First-principles data

We ran r²SCAN on BaMg₃N₄Ti [#8] and found that its net moment is 0.0 μB per atom.
We ran r2SCAN+U+rVV10 on CaCo₂O₄ [#88] and found that its net moment is 0.0 μB per atom.
When PuNi3-type Ni₃Y is calculated with r²SCAN, the net moment is 0.2 μB per atom. Measurements on it find a saturation moment per atom of 0.03 μB (magnetic measurement).
When antiperovskite Ca₃GeN is calculated with r²SCAN (remark: the magnetic order is undecided), the net moment is 0.1 μB per atom.
We ran r²SCAN on wurtzite GaSb [P63mc] and found that its net moment is 0.0 μB per atom.
When AlF₆KRb₂ [#225] is calculated with r²SCAN, the net moment is 0.0 μB per atom.
When Fe₂O₇Ti₂ [#2] is calculated with r2SCAN+U, the net moment is 0.0 μB per atom.
When Ba₃P₄Zn₂ [#12] is calculated with HSE06, the net moment is 0.0 μB per atom.
We ran r²SCAN on Hg4TeSe2S [I-42m] and found that its net moment is 0.0 μB per atom.
We ran r2SCAN+rVV10 on SSe₂Tl₂ [#36] and found that its net moment is 0.0 μB per atom.
When ClSbTe [#156] is calculated with r²SCAN, the net moment is 0.0 μB per atom.
We ran r²SCAN on Na₃O₁₅Si₆Y [#12] and found that its net moment is 0.0 μB per atom.
When Rh₂SiY [#194] is calculated with GGA-PBEsol, the net moment is 0.0 μB per atom.
We ran r²SCAN on HfOZr [#31] and found that its net moment is 0.0 μB per atom.
We ran r²SCAN on Ba2NiO4 [I4/mmm] (remark: the magnetic order is undecided) and found that its net moment is 0.1 μB per atom.
We ran r²SCAN on Mg₂Ni₃Zn [#166] and found that its net moment is 0.0 μB per atom.
We ran r2SCAN+rVV10 on CsO₈V₃ [#11] and found that its net moment is 0.0 μB per atom.
We ran r2SCAN+rVV10 on GaInO₄Zn [#160] and found that its net moment is 0.0 μB per atom.
We ran r2SCAN+D4 on GeTe [#62] and found that its net moment is 0.0 μB per atom.
When BaTi3Nb4O17 [Cmcm] is calculated with r2SCANh, the net moment is 0.0 μB per atom.
We ran r2SCANh on B₂CaO₄ [#60] and found that its net moment is 0.0 μB per atom.
When Ba₅N₇W₂ [#2] is calculated with r²SCAN, the net moment is 0.0 μB per atom.
We ran r²SCAN on YMn2Pd9 [P4/mmm] and found that its net moment is 0.0 μB per atom.
We ran r²SCAN on Ag2CdGeO4 [Pmn21] and found that its net moment is 0.0 μB per atom.